{"compound": "O vacancy with added S near the interface of SiO2 on the polar faces of 4H-SiC", "system": "0.9 Å deep in amorphous SiO2 measured from interface 1, SiO2 on the (0001) Si face of 4H-SiC", "method": "HSE06", "remark": "one site in one model; this method missed its lab check", "Fermi contact coupling of 33S at the atom carrying the most spin, charge state +1 [MHz]": 30.1}